Calculated properties

fragmentation pathway [GaCl₂(PH₃)]⁺ → GaCl(PH₃) + [Cl]⁺ (gas phase) / ωB97M-V//ωB97X-D3(BJ) (remark: not checked against measurements) / ΔE_diss(0 K): 8.52 eV
gas-phase dissociation GaCpCl2⁻ (rearranged) → GaCl2⁻ + Cp / ωB97M-V//ωB97X-D3(BJ) (remark: not checked against measurements) / ΔE_diss(0 K): 0.95 eV
gas-phase dissociation ZrEtCl2⁺ → ZrCl2 + C2H5⁺ / ωB97M-V//ωB97X-D3(BJ) (remark: not checked against measurements) / ΔE_diss(0 K): 4.22 eV
the gas-phase dissociation AsOF2⁻ → AsF2⁻ + O / ωB97M-V//ωB97X-D3(BJ) (remark: not checked against measurements) / ΔE_diss(0 K): 6.25 eV
gas-phase dissociation BCl2(OPh)⁻ → BCl(OPh) + Cl⁻ / ωB97M-V//ωB97X-D3(BJ) (remark: not checked against measurements) / ΔE_diss(0 K): 1.67 eV
gas-phase F-loss channel [AlF₂]⁺ → [AlF]⁺ + F / ωB97M-V//ωB97X-D3(BJ) (remark: not checked against measurements) / ΔE_diss(0 K): 5.49 eV
the gas-phase dissociation 4-MeOC6H4NH2⁻ (in loosely held pieces) → C6H6NO⁻ (SMILES Nc1ccc([O])cc1) + CH3, parent molecule: 4-methoxyaniline / ωB97M-V//ωB97X-D3(BJ) (remark: not checked against measurements; the ion is at best metastable) / ΔE_diss(0 K): 0.16 eV
unimolecular decomposition WF₂Cl₂⁻ → F + WFCl₂⁻ in vacuum / ωB97M-V//ωB97X-D3(BJ) (remark: not checked against measurements; a ground state's spin is unsure) / ΔE_diss(0 K): 6.15 eV
unimolecular dissociation pathway ScCl₂(SH)⁻ → SH⁻ + ScCl₂ in vacuum / ωB97M-V//ωB97X-D3(BJ) (remark: not checked against measurements; unsure, as CCSD(T) disagrees) / ΔE_diss(0 K): 3.38 eV
the gas-phase dissociation InMe3(SMe2)⁻ (in loosely held pieces) → InMe2(SMe2)⁻ (as loosely held pieces) + CH3 / ωB97M-V//ωB97X-D3(BJ) (remark: not checked against measurements; the ion is at best metastable; a dipole-bound anion wouldn't show in this basis) / ΔE_diss(0 K): 1.71 eV
the gas-phase dissociation CHFBr2⁺ (rearranged) → CHFBr⁺ + Br / ωB97M-V//ωB97X-D3(BJ) (remark: not checked against measurements) / ΔE_diss(0 K): 0.66 eV
the gas-phase dissociation Ti(NMe2)(OH)3⁺ → Ti(NMe2)(OH)2 + OH⁺ / ωB97M-V//ωB97X-D3(BJ) (remark: not checked against measurements) / ΔE_diss(0 K): 9.93 eV
the gas-phase dissociation FeBr(CO)4⁻ → Fe(CO)4⁻ + Br / ωB97M-V//ωB97X-D3(BJ) (remark: not checked against measurements; the double hybrid and the other functionals disagree) / ΔE_diss(0 K): 3.09 eV
the gas-phase dissociation BOCl⁺ → BCl⁺ + O / ωB97M-V//ωB97X-D3(BJ) (remark: not checked against measurements) / ΔE_diss(0 K): 5.80 eV
unimolecular decomposition SiFCl₂Br⁻ → Cl + SiFClBr⁻ in vacuum / ωB97M-V//ωB97X-D3(BJ) (remark: not checked against measurements) / ΔE_diss(0 K): 2.59 eV
the gas-phase dissociation BH2Et⁺ → BH2 + C2H5⁺ / ωB97M-V//ωB97X-D3(BJ) (remark: not checked against measurements) / ΔE_diss(0 K): 2.27 eV
gas-phase dissociation VO(OMe)⁻ → V(OMe) + O⁻ / ωB97M-V//ωB97X-D3(BJ) (remark: not checked against measurements; unsure, as CCSD(T) disagrees) / ΔE_diss(0 K): 6.11 eV
gas-phase dissociation Hf(CF3)(OMe)3⁺ (rearranged) → Hf(CF3)(OMe)2⁺ (rearranged) + OCH3 / ωB97M-V//ωB97X-D3(BJ) (remark: not checked against measurements) / ΔE_diss(0 K): 1.47 eV
gas-phase dissociation TaO(OMe)2⁻ → Ta(OMe)2⁻ + O / ωB97M-V//ωB97X-D3(BJ) (remark: not checked against measurements; a ground state's spin is unsure) / ΔE_diss(0 K): 8.26 eV
gas-phase cleavage of SbBr₂(NH₂)⁺ into SbBr₂ and NH₂ with charge retention on NH₂ / ωB97M-V//ωB97X-D3(BJ) (remark: not checked against measurements) / ΔE_diss(0 K): 4.67 eV
gas-phase dissociation Ir(hfac)(cod)⁺ → Ir(cod)⁺ + hfac, cod: 1,5-cyclooctadiene, hfac: hexafluoroacetylacetonato / ωB97M-V//ωB97X-D3(BJ) (remark: not checked against measurements) / ΔE_diss(0 K): 3.93 eV
gas-phase dissociation Zn(tBu)2⁺ → Zn(tBu)⁺ + tBu / ωB97M-V//ωB97X-D3(BJ) (remark: not checked against measurements) / ΔE_diss(0 K): 1.64 eV
the gas-phase dissociation AlMe(vinyl)⁻ → AlMe + C2H3⁻ / ωB97M-V//ωB97X-D3(BJ) (remark: not checked against measurements) / ΔE_diss(0 K): 2.49 eV
gas-phase dissociation GaMeF2⁻ → GaF2⁻ + CH3 / ωB97M-V//ωB97X-D3(BJ) (remark: not checked against measurements) / ΔE_diss(0 K): 1.21 eV